{"formula": "TiN(111) capped with a complete NH layer in place of the next N layer", "case": "RuO4 adsorbed, 0.93 nm² supercell", "xc": "r2SCAN+rVV10", "remark": "a structure isn't fully relaxed; includes a rearrangement of the surface", "dipole moment change per cell upon adsorption (positive end outward = positive) [e Å]": -1.26, "work function change upon adsorption [eV]": 2.45, "ΔE_ZPE of adsorption [eV]": 0.02, "harmonic adsorption entropy at 250 °C and 1 bar [J/(mol K)]": -161}
{"formula": "amorphous Al2O3 with 7.2 OH/nm²", "case": "2,2,6,6-tetramethyl-3,5-heptanedione (enol) adsorbed, 2.22 nm² supercell", "xc": "r2SCAN+rVV10", "remark": "one patch of a glass that a learned potential made; the slab has a lower form", "dipole moment change per cell upon adsorption (positive end outward = positive) [e Å]": 0.74, "ΔE_ZPE of adsorption [eV]": 0.06, "harmonic adsorption entropy at 250 °C and 1 bar [J/(mol K)]": -207}
{"formula": "amorphous Si3N4, surface groups: 4.3 NH2/nm² + 4.3 NH/nm²", "case": "H2O adsorbed on a full inhibitor layer of hexafluoroacetylacetone (enol) (bound by Hhfac + NH2* → C5HO2F6* + NH3; 1.7 per nm²), 1.16 nm² supercell", "xc": "r2SCAN+rVV10", "remark": "one patch of a glass that a learned potential made; the slab has a lower form", "dipole moment change per cell upon adsorption (positive end outward = positive) [e Å]": 0.04, "ΔE_ZPE of adsorption [eV]": 0.08, "harmonic adsorption entropy at 250 °C and 1 bar [J/(mol K)]": -126}
{"formula": "clean Cu(111)", "case": "chlorotrimethylsilane adsorbed, 0.88 nm² supercell", "xc": "r2SCAN+rVV10", "dipole moment change per cell upon adsorption (positive end outward = positive) [e Å]": 0.55, "work function change upon adsorption [eV]": -1.12, "ΔE_ZPE of adsorption [eV]": -0.01, "harmonic adsorption entropy at 250 °C and 1 bar [J/(mol K)]": -143}
{"formula": "methylated amorphous SiO2 (a model of SiOCH), with 2.8 Si-CH3 and 1.4 OH per nm²", "case": "AlCl3 adsorbed, 1.45 nm² cell", "xc": "r2SCAN+rVV10", "remark": "one patch of a glass that a learned potential made; the slab may have a lower form", "dipole moment change per cell upon adsorption (positive end outward = positive) [e Å]": -0.51, "ΔE_ZPE of adsorption [eV]": 0.05, "harmonic adsorption entropy at 250 °C and 1 bar [J/(mol K)]": -170}
{"formula": "H-terminated Si(100)-(2×1), one H per surface dimer atom", "case": "Si3H8 adsorbed, 1.18 nm² supercell", "xc": "r2SCAN+rVV10", "dipole moment change per cell upon adsorption (positive end outward = positive) [e Å]": -0.03, "ΔE_ZPE of adsorption [eV]": 0.03, "harmonic adsorption entropy at 250 °C and 1 bar [J/(mol K)]": -168}
{"formula": "amorphous HfO2 with 6.7 OH/nm²", "case": "H2O adsorbed on a full inhibitor layer of (diethylamino)trimethylsilane (bound by SiMe3(NEt2) + H* → SiC3H9* + C4H11N; 2.5 per nm²), 1.19 nm² supercell", "xc": "r2SCAN+rVV10", "remark": "one patch of a glass that a learned potential made", "dipole moment change per cell upon adsorption (positive end outward = positive) [e Å]": 0.00, "ΔE_ZPE of adsorption [eV]": 0.09, "harmonic adsorption entropy at 250 °C and 1 bar [J/(mol K)]": -142}
{"formula": "bare Mo(110)", "case": "butylamine adsorbed, 1.12 nm² cell", "xc": "r2SCAN+rVV10", "dipole moment change per cell upon adsorption (positive end outward = positive) [e Å]": 0.66, "work function change upon adsorption [eV]": -1.09, "ΔE_ZPE of adsorption [eV]": 0.02, "harmonic adsorption entropy at 250 °C and 1 bar [J/(mol K)]": -185}
{"formula": "clean Ru(0001)", "case": "pivalic acid adsorbed, 1.01 nm² supercell", "xc": "r2SCAN+rVV10", "dipole moment change per cell upon adsorption (positive end outward = positive) [e Å]": 0.57, "work function change upon adsorption [eV]": -1.03, "ΔE_ZPE of adsorption [eV]": -0.01, "harmonic adsorption entropy at 250 °C and 1 bar [J/(mol K)]": -177}
{"formula": "hydroxylated m-ZrO2(-111) with 4.5 × 10¹⁴ bridging OH/cm²", "case": "bis(ethylcyclopentadienyl)ruthenium adsorbed, 1.33 nm² supercell", "xc": "r2SCAN+rVV10", "dipole moment change per cell upon adsorption (positive end outward = positive) [e Å]": 0.35, "ΔE_ZPE of adsorption [eV]": 0.03, "harmonic adsorption entropy at 250 °C and 1 bar [J/(mol K)]": -188}
{"formula": "clean W(110)", "case": "methanesulfonic acid adsorbed, 1.13 nm² supercell", "xc": "r2SCAN+rVV10", "remark": "a lower, reacted state exists", "dipole moment change per cell upon adsorption (positive end outward = positive) [e Å]": 0.18, "work function change upon adsorption [eV]": -0.29, "ΔE_ZPE of adsorption [eV]": -0.05, "harmonic adsorption entropy at 250 °C and 1 bar [J/(mol K)]": -174}
{"formula": "amorphous Ta2O5 with 4.7 OH/nm²", "case": "(2,4-dimethylpentadienyl)(ethylcyclopentadienyl)ruthenium adsorbed, 1.27 nm² supercell", "xc": "r2SCAN+rVV10", "remark": "one patch of a glass that a learned potential made; the slab has a lower form", "dipole moment change per cell upon adsorption (positive end outward = positive) [e Å]": 0.19, "ΔE_ZPE of adsorption [eV]": 0.05, "harmonic adsorption entropy at 250 °C and 1 bar [J/(mol K)]": -208}
{"formula": "4H-SiC(0001), with one OH on each top Si atom", "case": "tetrakis(dimethylamido)hafnium adsorbed, 0.98 nm² cell", "xc": "r2SCAN+rVV10", "remark": "on the hexagonally stacked one of this polytype's two terraces", "dipole moment change per cell upon adsorption (positive end outward = positive) [e Å]": 0.25, "ΔE_ZPE of adsorption [eV]": 0.08, "harmonic adsorption entropy at 250 °C and 1 bar [J/(mol K)]": -271}
{"formula": "Cu2O(100) with 5.6 bridging OH per nm² (a model of copper's native oxide)", "case": "trimethylaluminium adsorbed, 1.43 nm² cell", "xc": "r2SCAN+rVV10", "dipole moment change per cell upon adsorption (positive end outward = positive) [e Å]": -0.35, "ΔE_ZPE of adsorption [eV]": 0.05, "harmonic adsorption entropy at 250 °C and 1 bar [J/(mol K)]": -186}